Calculated properties

crystal; symmetry; system; theory; remark; result
stannite Cu₂HgSnSe₄; I4̄2m; vacancy on the Cu sublattice; a hydrogen-like model (on r2SCAN's band mass); a hydrogen-like estimate; defect acceptor charge transition level (CTL) relative to EV from the HSE06 hybrid functional 0.12 eV
β-ZrNI; -; interstitial H atom; the study of a defect in HSE06 (with r2SCAN+rVV10's lattice and size correction); -; "defect acceptor charge transition level (CTL) relative to EV from the HSE06 hybrid functional 1.10 eV; min(ET − EV, EC − ET) for the deepest defect level in HSE06 0.41 eV; interstitial H donor level below the CBM (HSE06) 0.41 eV; HSE06 defect formation energy of interstitial hydrogen in the +1 charge state (Fermi level at the VBM, H₂ gas reservoir) 0.28 eV"